Calculated properties

Within r2SCAN, YPd2Ga2 (space group I4/mmm, No. 139) (remark: metallic, and in good metals electrons carry most of the heat) is found to have a B/G of 5.13, a speed of longitudinal sound waves of 4.13 km/s, a shear-wave speed c_s of 1.63 km/s, a Debye-averaged speed of sound of 1.84 km/s, a Θ_D of 209 K and an amorphous limit of the lattice thermal conductivity of 0.59 W/m·K.